Simulation summary

Q: What does a photodiode's simulation (drift-diffusion, with HSE06's gap and AMSET on r2SCAN's bands) give for irarsite (IrAsS) [P213] (remark: for evenly absorbed light, since the calculation absorbs none)?
A: The PD bandwidth is 8.67 GHz and the photodiode saturation current density is 2641.2 A/cm².

Q: What does a photodiode's simulation (drift-diffusion, with HSE06's gap and AMSET on r2SCAN's bands) give for rubidium trisulfide [No. 36]?
A: The PD bandwidth is 1.80 GHz, the bandwidth-efficiency product is 1.80 GHz, the photodiode saturation current density is 103.7 A/cm² and the QE at 266 nm is 100 %.

Q: What does a photodiode's simulation (drift-diffusion, with HSE06's gap and AMSET on r2SCAN's bands) give for lithium zirconate [No. 12]?
A: The PD bandwidth is 2.03 GHz, the bandwidth-efficiency product is 2.03 GHz, the photodiode saturation current density is 565.5 A/cm² and the QE at 193 nm is 100 %.

Task: estimate the a photodiode's simulation (drift-diffusion, with HSE06's gap and carriers and r2SCAN+rVV10's spectrum) result for Sn3SrS4 [No. 6].
Answer: PD bandwidth 7.16 GHz, bandwidth-efficiency product 6.93 GHz, photodiode saturation current density 1575.3 A/cm² and QE at 980 nm 97 %

Q: What does a photodiode's simulation (drift-diffusion, with HSE06's gap and AMSET on r2SCAN's bands) give for GeO2 [Fdd2] (wavelength: 160, thickness: 2000, diameter: 50, bias: 3, gap: HSE06, bands: semilocal)?
A: The PD bandwidth is 4.28 GHz, the QE at 160 nm is 100 %, the bandwidth-efficiency product is 4.28 GHz and the photodiode saturation current density is 160.1 A/cm².

Task: estimate the a photodiode's simulation (drift-diffusion, with HSE06's gap and AMSET on r2SCAN's bands) result for Ga2Sr3As4 [No. 15].
Answer: PD bandwidth 2.96 GHz, bandwidth-efficiency product 2.96 GHz, photodiode saturation current density 193.4 A/cm² and QE at 355 nm 100 %

Task: estimate the a photodiode's simulation (drift-diffusion, with HSE06's gap and AMSET on r2SCAN's bands) result for příbramite (copper antimony diselenide) [No. 62].
Answer: PD bandwidth 1.97 GHz, bandwidth-efficiency product 1.97 GHz, photodiode saturation current density 297.5 A/cm² and QE at 780 nm 100 %

Task: estimate the a photodiode's simulation (drift-diffusion, with HSE06's gap and AMSET on r2SCAN's bands) result for Nb3Se5Br7 [No. 11].
Answer: PD bandwidth 0.38 GHz, bandwidth-efficiency product 0.38 GHz, photodiode saturation current density 17.5 A/cm² and QE at 355 nm 100 %

Q: What does a photodiode's simulation (drift-diffusion, with HSE06's gap and AMSET on r2SCAN's bands) give for BiBa6P3 [No. 11]?
A: The PD bandwidth is 0.83 GHz, the bandwidth-efficiency product is 0.83 GHz, the photodiode saturation current density is 47.5 A/cm² and the QE at 355 nm is 100 %.

Q: What does a photodiode's simulation (drift-diffusion, with HSE06's gap and AMSET on r2SCAN's bands) give for Ba2ThO4 [Pbam]?
A: The PD bandwidth is 1.36 GHz, the bandwidth-efficiency product is 0.83 GHz, the photodiode saturation current density is 831.9 A/cm² and the QE at 266 nm is 61 %.

Q: What does a photodiode's simulation (drift-diffusion, with HSE06's gap and AMSET on r2SCAN's bands) give for Ca2Ge3O8 [No. 12]?
A: The PD bandwidth is 7.53 GHz, the bandwidth-efficiency product is 7.53 GHz, the photodiode saturation current density is 667.7 A/cm² and the QE at 193 nm is 100 %.

Q: What does a photodiode's simulation (drift-diffusion, with HSE06's gap and AMSET on r2SCAN's bands) give for defect chalcopyrite CdAl2S4 [I-4]?
A: The PD bandwidth is 13.16 GHz, the bandwidth-efficiency product is 13.16 GHz, the photodiode saturation current density is 982.0 A/cm² and the QE at 213 nm is 100 %.

Task: estimate the a photodiode's simulation (drift-diffusion, with HSE06's gap and AMSET on r2SCAN's bands) result for tricalcium aluminate [No. 139].
Answer: PD bandwidth 2.09 GHz, bandwidth-efficiency product 2.09 GHz, photodiode saturation current density 223.6 A/cm² and QE at 193 nm 100 %

Task: estimate the a photodiode's simulation (drift-diffusion, with HSE06's gap and AMSET on r2SCAN's bands) result for BiAg5O4 [No. 14] (wavelength: 248, thickness: 2000, diameter: 50, bias: 3, gap: HSE06, bands: semilocal).
Answer: PD bandwidth 0.19 GHz, QE at 248 nm 100 %, bandwidth-efficiency product 0.19 GHz and photodiode saturation current density 12.4 A/cm²

Task: estimate the a photodiode's simulation (drift-diffusion, with HSE06's gap and carriers and r2SCAN's spectrum) result for silver aluminum sulfide [No. 156] (wavelength: 193, thickness: 2000, diameter: 50, bias: 3, gap: HSE06, bands: hse06).
Answer: PD bandwidth 2.77 GHz, QE at 193 nm 100 %, bandwidth-efficiency product 2.77 GHz and photodiode saturation current density 331.4 A/cm²

Q: What does a photodiode's simulation (drift-diffusion, with HSE06's gap and AMSET on r2SCAN's bands) give for Na2GeS3 [No. 2] (remark: for evenly absorbed light, since the calculation absorbs none)?
A: The PD bandwidth is 0.11 GHz and the photodiode saturation current density is 31.1 A/cm².